Formula & Symmetry & Case & Functional & Defect formation energy [eV] \\
\hline
GeSi₂Sn₃ & P3m1, #156 & point defect Oᵢ[0], pure-element reservoirs, 24-atom supercell & PBE & -2.0 \\